According to DFT-PBEsol, the W2Nb (10-10) surface in P-3m1 (3.9 Å thick) has a work function of 4.45 eV.
At the DFT-r2SCAN level, the Al4Cr3 (100) surface in I4/mmm (6.0 Å thick) (remark: doubtful: the cells may be in different spin or electronic states, so their differences needn't come from the stated change) shows a work function of 4.08 eV.
At the rev-vdW-DF2 level, the (11-20) surface of Ni2CuAl4 in R-3m (10.1 Å film) shows a work function of 4.78 eV.
At the HISS level, the AgCa2N (110) surface in Cmcm (10.4 Å thick) shows a work function of 2.53 eV.